Calculated properties

GGA-PBEsol predicts that HfZr4N5 in No. 12 (lattice parameters set to HfTi4N5 values) has a ⟨dNN⟩ of 2.123 angstrom and a ⟨d⟩ from the Zr site to its 6 NNs of 2.144 angstrom.
GGA-PBE gives a sheet of V2O2ClBr (biaxial in-plane strain ε = +1.6%) a ⟨dNN⟩ of 2.134 angstrom, a thickness d from the bottommost to the topmost atom of 5.164 angstrom, a minimum first-shell coordination distance d_min of V of 1.968 angstrom and a longest V bond length in the first coordination shell of 2.386 angstrom.
GGA-PBE predicts that MnFe2 in No. 65 (ε_biax = +1.5% in the (001) plane, all other strains zero) has a ⟨dNN⟩ of 2.446 angstrom, a minimum first-shell coordination distance d_min of Mn of 2.434 angstrom and a longest Mn bond length in the first coordination shell of 2.891 angstrom.
r²SCAN gives Ga3PAsSb in No. 44 (lattice parameters set to Al3PAsSb values) a ⟨dNN⟩ of 2.473 angstrom and a ⟨d⟩ from the Ga site to its 4 NNs of 2.503 angstrom.
DFT-LDA gives InGaZnO4 in R3m (-4.5% uniaxial strain along [0001], other dimensions held) a ⟨dNN⟩ of 1.922 angstrom, a minimum first-shell coordination distance d_min of In of 2.132 angstrom and a longest In bond length in the first coordination shell of 2.148 angstrom.
GGA-PBEsol predicts that a sheet of CdSn5O6 has a ⟨dNN⟩ of 2.164 angstrom, a thickness d from the bottommost to the topmost atom of 2.370 angstrom, a lattice parameter a of 4.172 angstrom and a ⟨d⟩ from the Cd site to its 4 NNs of 2.188 angstrom.
GGA-PBEsol predicts that CsGeI2Br in No. 47 (ε_biax = +2% in the (001) plane, all other strains zero) has a ⟨dNN⟩ of 3.109 angstrom, a minimum first-shell coordination distance d_min of Cs of 3.986 angstrom and a longest Cs bond length in the first coordination shell of 4.850 angstrom.
DFT-LDA predicts that TaWCrC in No. 164 (+2.4% uniaxial deformation along [0001], cell otherwise fixed) has a ⟨dNN⟩ of 2.267 angstrom, a minimum first-shell coordination distance d_min of Cr of 2.640 angstrom and a longest Cr bond length in the first coordination shell of 2.974 angstrom.
GGA-PBE predicts that HgSnCO in No. 160 ([1-100]–[0001] shear strain: +3.6%) has a ⟨dNN⟩ of 2.107 angstrom and a minimum first-shell coordination distance d_min of Hg of 2.182 angstrom.
GGA-PBEsol predicts that Pb3CdSe2Te2 in No. 160 ([11-20]–[1-100] shear strain: +2.25%) has a ⟨dNN⟩ of 2.996 angstrom, a minimum first-shell coordination distance d_min of Se of 2.844 angstrom and a longest Se bond length in the first coordination shell of 3.071 angstrom.
GGA-PBEsol gives HfVO4 in No. 14 (+1.6% uniaxial deformation along [010], cell otherwise fixed) a ⟨dNN⟩ of 1.944 angstrom, a minimum first-shell coordination distance d_min of O of 1.909 angstrom and a longest O bond length in the first coordination shell of 2.100 angstrom.
rVV10 gives a sheet of Bi2Ga2As3Br3 a ⟨dNN⟩ of 2.586 angstrom, a thickness d from the bottommost to the topmost atom of 7.995 angstrom, a lattice parameter a of 4.065 angstrom, a unit-cell edge length b of 6.907 angstrom and a ⟨d⟩ from the Ga site to its 6 NNs of 2.862 angstrom.
GGA-PBEsol gives Lu2O3 in P-4m2 (on the lattice of Gd2O3) a ⟨dNN⟩ of 2.265 angstrom and a ⟨d⟩ from the Lu site to its 6 NNs of 2.305 angstrom.
GGA-PBEsol predicts that W2MoSi6 in No. 21 (+1.5% uniaxial deformation along [100], cell otherwise fixed) has a ⟨dNN⟩ of 2.565 angstrom, a minimum first-shell coordination distance d_min of Mo of 2.573 angstrom and a longest Mo bond length in the first coordination shell of 2.671 angstrom.
r²SCAN predicts that Ge2SiN4 in No. 9 ([010]–[001] shear strain: +2.25%) has a ⟨dNN⟩ of 1.778 angstrom, a minimum first-shell coordination distance d_min of N of 1.741 angstrom and a longest N bond length in the first coordination shell of 1.877 angstrom.
GGA-PBEsol predicts that Ru5Co3Al8 in No. 47 ([010]–[001] shear strain: +3.38%) has a ⟨dNN⟩ of 2.491 angstrom, a minimum first-shell coordination distance d_min of Ru of 2.516 angstrom and a longest Ru bond length in the first coordination shell of 2.962 angstrom.
GGA-PBEsol gives Co2NiCu2 in No. 160 (ε_biax = -1.5% in the (0001) plane, all other strains zero) a ⟨dNN⟩ of 2.415 angstrom, a minimum first-shell coordination distance d_min of Cu of 2.432 angstrom and a longest Cu bond length in the first coordination shell of 2.518 angstrom.
GGA-PBE predicts that IrCoCu2Al4 in No. 35 (+2.25% uniaxial deformation along [010], cell otherwise fixed) has a ⟨dNN⟩ of 2.545 angstrom, a minimum first-shell coordination distance d_min of Co of 2.556 angstrom and a longest Co bond length in the first coordination shell of 3.114 angstrom.
GGA-PBEsol gives Ca2Pb3Ga3 in No. 115 (lattice parameters set to Ca2Pb3Si3 values) a ⟨dNN⟩ of 3.142 angstrom and a ⟨d⟩ from the Ga site to its 12 NNs of 3.183 angstrom.
r²SCAN gives Sc2TaNbO8 in No. 71 (lattice parameters set to Lu2TaNbO8 values) a ⟨dNN⟩ of 2.036 angstrom and a ⟨d⟩ from the Sc site to its 6 NNs of 2.174 angstrom.
GGA-PBEsol predicts that GeSiO4 in No. 119 (lattice parameters set to SnSiO4 values) has a ⟨dNN⟩ of 1.875 angstrom and a ⟨d⟩ from the Ge site to its 6 NNs of 1.965 angstrom.
GGA-PBEsol gives HfNbO4 in No. 115 (+1.5% uniaxial deformation along [100], cell otherwise fixed) a ⟨dNN⟩ of 2.052 angstrom, a minimum first-shell coordination distance d_min of Hf of 2.059 angstrom and a longest Hf bond length in the first coordination shell of 2.069 angstrom.
GGA-PBE predicts that MnP-type NiSi (ε_biax = +2.4% in the (001) plane, all other strains zero) has a ⟨dNN⟩ of 2.315 angstrom, a minimum first-shell coordination distance d_min of Ni of 2.315 angstrom and a longest Ni bond length in the first coordination shell of 2.744 angstrom.
GGA-PBEsol predicts that WNb in No. 221 (lattice parameters set to WMo values) has a ⟨dNN⟩ of 2.720 angstrom and a ⟨d⟩ from the Nb site to its 8 NNs of 2.720 angstrom.
GGA-PBE gives PtNiGeSi in No. 11 ([001]–[010] shear strain: +2.25%) a ⟨dNN⟩ of 2.385 angstrom, a minimum first-shell coordination distance d_min of Ni of 2.361 angstrom and a longest Ni bond length in the first coordination shell of 2.775 angstrom.
GGA-PBEsol predicts that a sheet of TaWTe4 has a ⟨dNN⟩ of 2.731 angstrom, a thickness d from the bottommost to the topmost atom of 3.823 angstrom, a lattice parameter a of 3.542 angstrom, a unit-cell edge length b of 6.141 angstrom and a ⟨d⟩ from the Te site to its 3 NNs of 2.753 angstrom.
rev-vdW-DF2 gives MnPSe3 in No. 12 (lattice parameters set to MnPTe3 values) a ⟨dNN⟩ of 2.343 angstrom and an avg. 1NN shell distance (Se site) of 2.498 angstrom.
r²SCAN gives Si5CGe4 in No. 160 (+2% uniaxial deformation along [0001], cell otherwise fixed) a ⟨dNN⟩ of 2.257 angstrom, a minimum first-shell coordination distance d_min of C of 1.917 angstrom and a longest C bond length in the first coordination shell of 1.917 angstrom.
GGA-PBEsol gives InSbTe2 in No. 140 (lattice parameters set to InGaTe2 values) a ⟨dNN⟩ of 3.100 angstrom and a ⟨d⟩ from the Sb site to its 4 NNs of 3.020 angstrom.
GGA-PBE gives LaYAl2O6 in R32 (+2.4% biaxial strain in the (0001) plane, other dimensions held) a ⟨dNN⟩ of 2.037 angstrom, a minimum first-shell coordination distance d_min of Y of 2.319 angstrom and a longest Y bond length in the first coordination shell of 2.319 angstrom.
PBE+D3(BJ) predicts that Mo3VS7Se in No. 8 ([001]–[010] shear strain: +3.38%) has a ⟨dNN⟩ of 2.373 angstrom, a minimum first-shell coordination distance d_min of Mo of 2.378 angstrom and a longest Mo bond length in the first coordination shell of 2.516 angstrom.
r²SCAN predicts that TaNb3P4 in C2 (+2.25% uniaxial strain along [100], other dimensions held) has a ⟨dNN⟩ of 2.540 angstrom, a minimum first-shell coordination distance d_min of Nb of 2.540 angstrom and a longest Nb bond length in the first coordination shell of 2.591 angstrom.